DFT results

Crystal, Symmetry, Functional, Result, measured
LiSc2Au, F-43m, r2SCAN, calculated min. direct gap 0.25 eV, -
ScSiO2N, C2/m, r2SCAN, calculated min. direct gap 2.71 eV, -
HfLu4O8, Cmc2_1, r2SCAN, calculated min. direct gap 4.43 eV, -
Al2ZnS4, Fd-3m, HSE06, calculated min. direct gap 3.47 eV, -
GaHgGeSi4As3, P1, r2SCAN+rVV10, calculated min. direct gap 1.25 eV, -
AlTl3F6, R-3, r2SCAN, calculated min. direct gap 4.58 eV, -
PtCaO3, Cmcm, HSE06, calculated min. direct gap 3.27 eV; ρ_calc 8.29 g/cm³; energy above the lowest-energy combination of other phases 12 meV/atom, -
ordered InSe0.5S0.5, Cc, HSE06, calculated min. direct gap 2.19 eV, -
Al2Au2Ba3O5, I2_13, r2SCAN, calculated min. direct gap 2.34 eV, -
AuCaO2, Cmce, HSE06, calculated min. direct gap 2.64 eV; calculated Eg (with SOC) 2.31 eV, -
zinc-blende CdTe, F-43m, HSE06, calculated min. direct gap 1.56 eV; calculated Eg (with SOC) 1.26 eV, "band gap = 1.47 eV (300 K), band gap = 1.44 eV (β, 300 K)"
TiSrTl2S4, P2_12_12, HSE06, calculated min. direct gap 2.84 eV; calculated Eg (with SOC) 2.48 eV, -